Relaxed structures from a DFT study of the gas-phase abstraction Ru(CH2CHCHCH2)(PhEt) + Br → Ru(cyclo[C(CH2CH2)CHCHCHCHCH])(CH2CHCHCH2) + HBr; PhEt: ethylbenzene

They can include metastable forms and fragments. Learned potentials proposed many of the starting structures.

The reactants' complex (1 Br, 12 C, 16 H and 1 Ru atoms, doublet), relaxed in ωB97X-D3(BJ):
30
pbc="F F F"
Ru -0.513 -0.496 1.055
C -0.961 -1.56 2.78
H -0.161 -2.144 3.247
H -1.883 -2.128 2.616
C -1.014 -0.157 3.082
H -0.317 0.314 3.783
C -1.829 0.659 2.253
H -1.767 1.748 2.337
C -2.513 0.013 1.165
H -2.927 0.662 0.384
H -3.102 -0.894 1.336
C -0.251 0.036 -3.609
H -1.129 -0.291 -3.03
H -0.321 1.123 -3.773
H -0.301 -0.45 -4.595
C 1.038 -0.356 -2.895
H 1.916 -0.056 -3.495
H 1.082 -1.454 -2.806
C 1.212 0.197 -1.499
C 0.316 1.123 -0.939
H -0.507 1.518 -1.535
C 0.492 1.597 0.379
H -0.137 2.407 0.751
C 1.527 1.072 1.178
H 1.673 1.433 2.198
C 2.412 0.132 0.62
H 3.221 -0.277 1.232
C 2.273 -0.27 -0.707
H 2.962 -1.009 -1.123
Br -0.489 -2.493 -0.391
